## gaseous CrMe, name: methylchromium
binary-encounter-Bethe (BEB) theory on G0W0 levels//ωB97X-D3(BJ) results
remark: not checked against measurements
peak total electron-impact ionization cross section: 8.82 Å²
electron energy at the peak of the ionization cross section: 72 eV

## gaseous FeCpH(CO)2, name: dicarbonyl(cyclopentadienyl)hydridoiron
binary-encounter-Bethe (BEB) theory on G0W0 levels//ωB97X-D3(BJ) results
remark: not checked against measurements
peak total electron-impact ionization cross section: 21.7 Å²
electron energy at the peak of the ionization cross section: 87 eV

## gaseous SiEt2Cl2, name: dichlorodiethylsilane
binary-encounter-Bethe (BEB) theory on Hartree-Fock orbitals with an ωB97M-V threshold results
remark: this method missed its lab check
peak total electron-impact ionization cross section: 19.6 Å²

## gaseous SbCl5, name: antimony pentachloride
binary-encounter-Bethe (BEB) theory on G0W0 levels//ωB97X-D3(BJ) results
remark: this method missed its lab check
peak total electron-impact ionization cross section: 20.4 Å²

## gaseous In(SH), name: (sulfanyl)indium
binary-encounter-Bethe (BEB) theory on Hartree-Fock orbitals with an ωB97M-V threshold results
remark: this method missed its lab check
peak total electron-impact ionization cross section: 8.78 Å²

## gaseous Al(nPr)Cl, name: chloro(propyl)aluminium
binary-encounter-Bethe (BEB) theory on G0W0 levels//ωB97X-D3(BJ) results
remark: this method missed its lab check
peak total electron-impact ionization cross section: 15.9 Å²

## gaseous InMe(dmae), name: (2-dimethylaminoethoxo)(methyl)indium
binary-encounter-Bethe (BEB) theory on Hartree-Fock orbitals with an ωB97M-V threshold results
remark: this method missed its lab check
peak total electron-impact ionization cross section: 20.7 Å²

## gaseous SbH2F, name: fluorodihydridoantimony
binary-encounter-Bethe (BEB) theory on G0W0 levels//ωB97X-D3(BJ) results
remark: this method missed its lab check
peak total electron-impact ionization cross section: 6.15 Å²

## gaseous Sn(OtBu)4, name: tetrakis(tert-butoxo)tin
binary-encounter-Bethe (BEB) theory on Hartree-Fock orbitals with an ωB97M-V threshold results
remark: this method missed its lab check
peak total electron-impact ionization cross section: 50.4 Å²

## gaseous YCl3(SMe2), name: trichloro(dimethyl sulfide)yttrium
binary-encounter-Bethe (BEB) theory on G0W0 levels//ωB97X-D3(BJ) results
remark: not checked against measurements
peak total electron-impact ionization cross section: 24.5 Å²
electron energy at the peak of the ionization cross section: 68 eV

## gaseous SeMe(NHMe), name: methyl(methylamido)selenium
binary-encounter-Bethe (BEB) theory on G0W0 levels//ωB97X-D3(BJ) results
remark: this method missed its lab check
peak total electron-impact ionization cross section: 13.5 Å²

## gaseous SiH2(OH), name: dihydrido(hydroxo)silicon
binary-encounter-Bethe (BEB) theory on Hartree-Fock orbitals with an ωB97M-V threshold results
remark: this method missed its lab check
peak total electron-impact ionization cross section: 5.69 Å²

## gaseous RhMe(CO), name: carbonyl(methyl)rhodium
binary-encounter-Bethe (BEB) theory on G0W0 levels//ωB97X-D3(BJ) results
remark: not checked against measurements
peak total electron-impact ionization cross section: 14.0 Å²
electron energy at the peak of the ionization cross section: 76 eV